DFT results

monoclinic La(SO4)(OH) (P2_1/c)
functional: r2SCAN + spin-orbit coupling
spin splitting of the valence band: 0.00 meV
linear spin-splitting coefficient for holes: 0.00 eV Å
magnitude of the conduction-band spin splitting: 0.00 meV
SOC-induced spin-splitting parameter α (conduction band): 0.00 eV Å

trigonal Li2Zr(PO4)2 (P-3)
functional: r2SCAN + spin-orbit coupling
spin splitting of the valence band: 0.00 meV
linear spin-splitting coefficient for holes: 0.00 eV Å
magnitude of the conduction-band spin splitting: 0.00 meV
SOC-induced spin-splitting parameter α (conduction band): 0.00 eV Å

orthorhombic lead metavanadate (Pnma)
functional: r2SCAN + spin-orbit coupling
spin splitting of the valence band: 0.00 meV
linear spin-splitting coefficient for holes: 0.00 eV Å
magnitude of the conduction-band spin splitting: 0.00 meV
SOC-induced spin-splitting parameter α (conduction band): 0.00 eV Å

trigonal KTlTiF6 (P312)
functional: r2SCAN + spin-orbit coupling
spin splitting of the valence band: 0.00 meV
magnitude of the conduction-band spin splitting: 13 meV